DFT results

MnTiV₄O₁₂ (C2, No. 5); r2SCAN+U; largest spin magnetic moment in an atom-centered sphere: 4.16 μB
MoFeGa (P6̄2m, No. 189); r²SCAN; largest spin magnetic moment in an atom-centered sphere: 2.36 μB
KTlCo₂Cl₆ (C2/c, No. 15); r2SCAN+U+rVV10; largest spin magnetic moment in an atom-centered sphere: 2.57 μB; energy difference E_non-AM − E_AM between the most stable non-altermagnetic and altermagnetic orders: -0.1 meV per magnetic atom
SrFe₂Si₂ (Fddd, No. 70); r²SCAN; largest spin magnetic moment in an atom-centered sphere: 1.91 μB; energy difference E_non-AM − E_AM between the most stable non-altermagnetic and altermagnetic orders: -3.6 meV per magnetic atom
C₁₀H₈ClMnN₃O₂ (P1̄, No. 2); r2SCAN+rVV10; largest spin magnetic moment in an atom-centered sphere: 4.06 μB
WMn₂Ni₉ (P4/mmm, No. 123); r²SCAN; largest spin magnetic moment in an atom-centered sphere: 3.67 μB
BaCoO2Cl (Cmcm); r2SCAN+U; largest spin magnetic moment in an atom-centered sphere: 1.73 μB
Fe2CrSi (Fm-3m); r²SCAN; largest spin magnetic moment in an atom-centered sphere: 2.00 μB
BaMnBr₄ (I4₁/amd, No. 141); r2SCAN+U+rVV10; largest spin magnetic moment in an atom-centered sphere: 4.42 μB
Sr₂FeO₃I (P4/nmm, No. 129); r2SCAN+U+rVV10; largest spin magnetic moment in an atom-centered sphere: 3.76 μB
LaRh2O6 (P-31m); r²SCAN; largest spin magnetic moment in an atom-centered sphere: 0.68 μB
Mn₂₂NiC₆ (Fm3̄m, No. 225); r²SCAN; largest spin magnetic moment in an atom-centered sphere: 3.49 μB
PaNbMoO6 (P-31c); r2SCAN+U; largest spin magnetic moment in an atom-centered sphere: 1.83 μB
Zn₂InRuO₆ (C2/c, No. 15); r²SCAN; largest spin magnetic moment in an atom-centered sphere: 1.46 μB
Nb₂MoMn (Pmma, No. 51); r²SCAN; largest spin magnetic moment in an atom-centered sphere: 2.57 μB
Mn2PdCuN (P4/mmm); r²SCAN; largest spin magnetic moment in an atom-centered sphere: 3.29 μB; energy difference E_non-AM − E_AM between the most stable non-altermagnetic and altermagnetic orders: -13 meV per magnetic atom
CaFeP₂O₇ (P1̄, No. 2); r2SCAN+U; largest spin magnetic moment in an atom-centered sphere: 3.50 μB
MnCu₅In₂ (P4/mmm, No. 123); r²SCAN; largest spin magnetic moment in an atom-centered sphere: 3.96 μB
LiWMoO₃(PO₄)₂ (Cm, No. 8); r2SCAN+U; largest spin magnetic moment in an atom-centered sphere: 0.42 μB
Sc₃Mg₂In₃ (Immm, No. 71); r²SCAN; largest spin magnetic moment in an atom-centered sphere: 0.54 μB
Cr2FeGeN (Pmm2); r²SCAN; largest spin magnetic moment in an atom-centered sphere: 2.51 μB
iron(III) borate (Pnma, No. 62); r2SCAN+U; largest spin magnetic moment in an atom-centered sphere: 4.02 μB; average spin splitting in the highest 1 eV of occupied states: 0.044 eV; mean spin-splitting energy over the first 1 eV of the unoccupied bands: 0.012 eV; energy difference E_non-AM − E_AM between the most stable non-altermagnetic and altermagnetic orders: 16 meV per magnetic atom [observed: FeBO3 (R-3c): ordered moment = 4.7 μB (for Fe, 77 K)]
Ag₃PtBr₆F₂ (C2/m, No. 12); r2SCAN+rVV10; largest spin magnetic moment in an atom-centered sphere: 0.18 μB
Li₂MgPaTe₄ (P2/m, No. 10); r2SCAN+rVV10; largest spin magnetic moment in an atom-centered sphere: 0.87 μB